{"compound": "α-Al2O3", "space_group": "R-3c", "system": "Cu on Al's site, charge -1, spin 1/2, about C1 symmetry, nucleus: O with 3 Al at 1.80 to 1.91 Å and 1 Cu at 2.16 Å, 2.16 Å from the atom with the most spin", "method": "DD-PBE0 on HSE06 geometries", "isotropic ¹⁷O hyperfine coupling a [MHz]": -8.50, "axial ¹⁷O hyperfine coupling b (A∥ = a + 2b) [MHz]": -3.76, "quadrupole coupling eQVzz/h of ¹⁷O [MHz]": 2.54, "net spin on the atom (in its Voronoi cell) [electrons]": 0.015}
{"compound": "Co/Si-terminated CoSi(100) with adsorbed HN(CH₃)₂", "method": "rev-vdW-DF2", "zero-point energy change on adsorption [eV]": 0.09, "net Bader charge on the adsorbate [e]": 0.11, "work function change on adsorption (one adsorbate per 1.17 nm²) [eV]": -0.81, "highest harmonic wavenumber of the adsorbate [cm-1]": 3320}
{"compound": "GaN", "system": "Ptᵢ, at the energy minimum of the migration path", "method": "HSE06", "remark": "not checked against measurements", "lowest principal value of the elastic dipole (positive if it expands the crystal) (charge 0) [eV]": 24.4, "middle principal value of the elastic dipole (positive if it expands the crystal) (charge 0) [eV]": 24.8, "highest principal value of the elastic dipole (positive if it expands the crystal) (charge 0) [eV]": 34.6}
{"compound": "amorphous InGaZnO₄", "system": "O atom (of a hydroxyl; neighbours Ga at 1.95 Å (which has 4 O), In at 2.24 Å (6 O), In at 2.57 Å (5 O); H at 0.969 Å; 0.97 Å from the defect) at interstitial H (charge +1; as a hydroxyl; nearest metals Ga at 2.5 Å, In at 2.6 Å, In at 2.8 Å, Zn at 2.8 Å and Ga at 2.8 Å)", "method": "LAK on r²SCAN geometries", "remark": "such values missed their lab check; a learned potential made the glass", "quadrupole coupling C_Q of ¹⁷O [MHz]": -6.05, "field-gradient asymmetry η": 0.57}
{"compound": "non-crystalline SiO₂ bearing 4.1 fluorine atoms per nm²", "system": "etch step (*O)SiF3 + HF(g) → *OH + SiF4(g) (HF breaking the last Si-O back bond; once the site has reacted with 1 HF), Si site with initial Si-F bond lengths of 1.56, 1.57 and 1.57 Å and Si-O of 1.61 Å, cleavage of the 1.61 Å bond, 1.45 nm² surface cell", "method": "rev-vdW-DF2//r²SCAN+rVV10", "remark": "r2SCAN+rVV10 missed its lab check on barriers; one patch of a glass that a learned potential made; one site of one small amorphous model; the surface is metastable, as it has a lower form", "activation barrier (from the adsorbed state) [eV]": 0.94, "transition-state energy (relative to the separated reactants) [eV]": 0.74, "reverse barrier (from the adsorbed products) [eV]": 1.18}
{"compound": "Ru", "space_group": "P6₃/mmc", "system": "Mo solute–vacancy exchange jump into a neighboring Ru site, migration path of 2.64 Å, initial-to-final site vector (0.33, 0.67, 0.5) in crystal coordinates", "method": "RPBE + a wind-force scattering model", "remark": "the same calculation in r2SCAN missed its lab check; its sign is often wrong in transition metals", "electron-wind coefficient K, the wind's effective charge times the resistivity (negative if pushed along the electron flow) (current along the jump) [μΩ cm]": 155}
{"compound": "amorphous Ga2O3", "system": "O atom (neighbours Ga at 1.88 Å (which has 4 O), Ga at 1.89 Å (4 O), Ga at 2.09 Å (4 O); 2.35 Å from the defect) at an O vacancy holding one H (charge 0; as H on metal; the missing O was bonded to 3 Ga; nearest metals Ga at 1.8 Å, Ga at 1.8 Å, Ga at 2.5 Å, Ga at 3.1 Å and Ga at 3.4 Å)", "method": "LAK on r²SCAN geometries", "remark": "a learned potential made the glass; this form is never the stable one in HSE06", "net s spin on the atom (in its PAW sphere) [electrons]": 0.009, "net p spin on the atom (in its PAW sphere) [electrons]": 0.053}
{"compound": "beta-Si₃N₄", "system": "Au_{Si}, total magnetic moment 2 μB for q = +1 and 1 μB for q = 0", "method": "HSE06", "remark": "the spin is unsure", "transition level above valence band (+1/0) [eV]": 0.35, "transition level below conduction band (+1/0) [eV]": 5.42}
{"compound": "Cu interstitial in carbon-doped oxide (SiCOH) with CH3:Si = 2:3", "system": "net charge +1, Fermi energy at midgap, cell average over ground-state sites", "method": "PBEsol on r²SCAN geometries", "remark": "not checked against measurements; the glass is a bond-switching model", "solution energy (against bulk Cu) [eV]": 2.34, "solution energy (against a free Cu atom) [eV]": -1.73}
{"compound": "conversion of Ru(CH₃CH(CH₂)CH₃)Cl₃* + H* to RuCl₃* + CH₃CH(CH₃)CH₃* over the Al-terminated (100) surface of RuAl", "method": "harmonic transition-state theory on RPBE//rev-vdW-DF2", "remark": "a bond is so stretched that an adsorbate may be little more than its pieces", "log10 of the backward rate constant in s⁻¹ (300 °C, per site at unit coverages)": 6.7}
{"compound": "wurtzite-structure AlN containing 4.17 at.% magnesium and 4.17 at.% zirconium relative to total cations", "system": "zero external stress, random alloy modelled by one Al₄₄Mg₂Zr₂N₄₈ SQS", "method": "r²SCAN+rVV10", "effective coordination number of N": 3.9, "mean bond length of N [Å]": 1.901}
{"compound": "interstitial H in amorphous Ga-Zn oxide (Ga:Zn = 1:1)", "system": "162-atom sample no. 3", "method": "r2SCAN", "remark": "a learned potential made the glass; not checked against measurements", "mean energy over all O sites, relative to the most stable form found (charge +1) [eV]": 0.92, "standard deviation of the energy over all O sites (charge +1) [eV]": 0.41}
{"compound": "a-InGaZnO (In:Ga:Zn = 10:1:1) with one O atom replaced by F", "system": "O site, originally CN = 4 with r(O–In) = 2.09, 2.15, 2.26, 2.42 Å", "method": "HSE06", "remark": "a learned potential made the glass; not checked against measurements; one site in one model; in a larger cell the conduction band may take its electrons", "transition level below conduction band (+1/-1) [eV]": -1.30}
{"compound": "the reaction Al(CH3CH(CH2)CH3)3Cl* + ScCp2* → Sc(CH3CH(CH2)CH3)Cp2* + Al(CH3CH(CH2)CH3)2Cl* on Al/Sc-terminated Al3Sc(111)", "method": "harmonic transition-state theory on r²SCAN+rVV10//rev-vdW-DF2", "remark": "the same calculation in rev-vdW-DF2 missed its lab check on barriers", "log10 of the forward rate constant in s⁻¹ (200 °C, per site at unit coverages)": -4.1, "log10 of the forward rate constant in s⁻¹ (300 °C, per site at unit coverages)": -1.3, "log10 of the forward rate constant in s⁻¹ (400 °C, per site at unit coverages)": 0.6}
{"compound": "H-covered AlN(0001)-2×2 with N adatoms", "system": "reaction H* + H* → H2(g) (recombinative desorption) at an adatom and the nearest rest atom (N-H and Al-H), 1.00 nm² cell", "method": "r²SCAN+rVV10", "remark": "charges from the smooth valence density", "Bader charge of the reacting Al atom at the transition state [e]": 2.35, "Bader charge of the reacting N atom at the transition state [e]": -2.12}
{"compound": "AlMe2(OiPr) adsorbed on 4H-SiC(0001), with one OH on each top Si atom", "system": "non-dissociative adsorption, θ = 1.02 nm⁻²", "method": "r²SCAN+rVV10", "remark": "an idealized termination", "shortest bond from adsorbate Al to surface O [Å]": 1.93, "shortest hydrogen bond (O-H···O, from the surface's H to the acceptor) [Å]": 1.59, "largest change in Al-O bond length on adsorption [Å]": 0.095, "largest change in C-O bond length on adsorption [Å]": 0.030, "largest change in Al-C bond length on adsorption [Å]": 0.022}
{"compound": "La₂BiO₂", "space_group": "I4/mmm", "system": "cell and coordinates from the r²SCAN meta-GGA", "method": "PBEsol + Boltzmann transport with a constant mean free path", "remark": "the same calculation in r2SCAN missed its lab check; so anisotropic that a polycrystal's value can lie far from the mean; numerically unsure, as it hardly conducts in one direction", "ordinary weak-field Hall coefficient at 295 K (negative if electron-like) (field along a) [×10⁻¹⁰ m³/C]": 5.56, "ordinary weak-field Hall coefficient at 295 K (negative if electron-like) (field along c) [×10⁻¹⁰ m³/C]": -0.007, "ordinary weak-field Hall coefficient at 295 K (negative if electron-like) (averaged over directions) [×10⁻¹⁰ m³/C]": 3.70}
{"compound": "amorphous In-Ga-Zn-O (In:Ga:Zn = 1:4:1)", "system": "Ga atom (bonded to 4 O; to 5 O without the defect; 2.12 Å from the defect) at an O vacancy holding one H (charge +1; as H on metal; the missing O was bonded to 3 Ga; nearest metals Ga at 1.8 Å, Ga at 2.0 Å, Ga at 2.1 Å, Ga at 2.8 Å and Ga at 3.4 Å)", "method": "LAK on r²SCAN geometries", "remark": "such values missed their lab check; a learned potential made the glass", "quadrupole coupling C_Q of ⁷¹Ga [MHz]": -20.7}
{"compound": "CH₃CH(C)CH₃* dissociation to CH₃C(C)CH₃* + H* on the (110) face of the γ phase of TiAl, Al-terminated", "method": "rev-vdW-DF2", "C-H distance in the transition state (breaking bond) [Å]": 1.97, "magnitude of the transition state's imaginary frequency (rigid slab) [cm-1]": 467, "net Bader charge on the adsorbate in the transition state [e]": -2.12, "zero-point correction to the forward barrier [eV]": -0.17}
{"compound": "Al(CH₂CHCH₂)(N(CH₃)₂) on NiAl(110), mixed Al/Ni termination", "method": "rev-vdW-DF2", "C-N bond length within the adsorbate [Å]": 1.48}
{"compound": "m-ZrO₂", "system": "Te_{O}, O site surrounded by 4 Zr atoms averaging 2.21 Å away, m_tot(q = +6) = 0 μB, m_tot(q = +5) = 1 μB", "method": "HSE06", "remark": "it has rearranged away from the named sites; one charge is never the lowest (negative U); an unsure charge correction; such values missed their lab check", "relaxation energy (charge +6, from the geometry of charge +5) [eV]": 1.70, "relaxation energy (charge +5, from the geometry of charge +6) [eV]": 2.15}
{"compound": "C₂H₄ adlayer on Si-terminated MnP-type RhSi(011) (b < a < c)", "system": "periodic surface cell of 1.58 square nanometres", "method": "optB88-vdW//rev-vdW-DF2", "remark": "not checked against measurements; a forced packing, past saturation; lies above a mixture of thinner and denser layers in rev-vdW-DF2", "mean adsorption energy per adsorbate (negative if bound) (5.7 per nm²) [eV]": -0.79}
{"compound": "interstitial H near the SiO₂/Si(110) interface", "system": "Δz = 0.2 Å into Si from interface 1, 1 Si bonded in the +1 state, 1 Si in the -1 state", "method": "HISS", "remark": "one site in one model; one charge is only metastable; the same calculation in HSE06 missed its lab check", "transition level above valence band of Si (+1/0) [eV]": 1.62}
{"compound": "gaseous SiF3(acac)", "system": "acac: acetylacetonato", "method": "PBE0-D3(BJ)", "shortest Si-F distance (centre to ligand) [Å]": 1.593, "longest Si-F distance (centre to ligand) [Å]": 1.612, "shortest Si-O distance (centre to ligand) [Å]": 1.711, "longest Si-O distance (centre to ligand) [Å]": 1.876, "intrinsic atomic orbital charge on the central Si [e]": 2.00, "Bader charge on the central Si [e]": 3.34}
{"compound": "CaF2-type NiSi₂", "system": "Va_{Ni}", "method": "RPBE", "remark": "not checked against measurements", "isotropic principal value of the elastic dipole (positive if it expands the crystal) [eV]": -5.6}
{"compound": "amorphous In-Ga-Zn-O (In:Ga:Zn = 5:1:3)", "system": "In atom (bonded to 5 O; 3.42 Å from the defect) at an O vacancy (charge +2; the missing O was bonded to 3 In and 1 Ga; nearest metals In at 2.3 Å, In at 2.3 Å, Ga at 2.5 Å, In at 2.6 Å and In at 3.4 Å)", "method": "r2SCAN", "remark": "such values missed their lab check, which had only other elements; a learned potential made the glass", "quadrupole coupling C_Q of ¹¹⁵In [MHz]": -374, "field-gradient asymmetry η": 0.51}
{"compound": "amorphous indium gallium oxide with an atomic In:Ga ratio of 1:5", "system": "O atom (neighbours Ga at 1.84 Å (which has 4 O), Ga at 1.93 Å (6 O), Ga at 1.93 Å (5 O); 3.26 Å from the defect) at an O vacancy (charge 0; the missing O was bonded to 1 In and 3 Ga; nearest metals Ga at 1.3 Å, In at 2.2 Å, Ga at 2.4 Å, Ga at 3.0 Å and In at 3.5 Å)", "method": "r²SCAN ΔSCF", "remark": "not checked against measurements; a learned potential made the glass", "core-level O 1s binding-energy shift (relative to its element's mean in the defect-free film) [eV]": 0.17}
{"compound": "Si(100)-(2×1), with one Cl on each dimer atom", "system": "reaction Ge2H6 → GeH2(GeH3)* + H* (opening one of the surface's Si-Si bonds), 1.18 nm² cell, gas at 10 Pa", "method": "transition-state theory on optB88-vdW//r²SCAN+rVV10", "remark": "r2SCAN+rVV10 missed its lab check on sticking probabilities; a lower path may exist; the product can fall back, so it assumes a further step that takes 1 s; with estimated vibrations", "log10 of the net rate per site in s⁻¹, ignoring competing reactions (150 °C)": -21.4, "log10 of the net rate per site in s⁻¹, ignoring competing reactions (250 °C)": -17.5, "log10 of the net rate per site in s⁻¹, ignoring competing reactions (350 °C)": -16.5, "log10 of the net rate per site in s⁻¹, ignoring competing reactions (450 °C)": -16.1}
{"compound": "GaAs", "system": "Re_{Ga}, electrically neutral", "method": "PBEsol (partly with r²SCAN force constants) + T-matrix and Boltzmann transport", "remark": "the same calculation in r2SCAN missed its lab check; from a small supercell, whose images affect the defect strongly", "threshold defect concentration (lowering the lattice thermal conductivity at 300 K by 10%) [cm⁻³]": 1.6e+19, "threshold defect concentration (lowering the lattice thermal conductivity at 300 K by 50%) [cm⁻³]": 2.6e+20}
{"compound": "bare Ge(100) slab with p(2×2) dimer buckling", "system": "N atom (bonded to 2 C, and to Ge of the surface) of intact adsorbed pyridine, at a coverage of 0.78/nm²", "method": "HSE06 ΔSCF on r²SCAN+rVV10 geometries", "remark": "less sure, as electrons probably drifted into a level that the hole pulls down", "core-level N 1s binding energy (from the vacuum level of the adsorbate-free surface, calibrated to one measured line) [eV]": 405.14}
{"compound": "monoclinic HfO2", "space_group": "P21/c", "system": "Y on Hf's site next to interstitial H, charge 0, C1 symmetry, local vibrational mode: the 2nd highest of 2, a bend or wag of H across its bond to O", "method": "PBEsol at r²SCAN's lattice", "harmonic wavenumber [cm-1]": 880}
{"compound": "B3-type GaN with cation-site occupancies of 4.17% Ca and 4.17% Si", "system": "zero external stress, random alloy modelled by one Ga₄₄Ca₂Si₂N₄₈ SQS", "method": "HSE06 on r²SCAN+rVV10 geometries", "remark": "this method missed its lab check", "calculated band gap (counting any defect levels) [eV]": 2.60}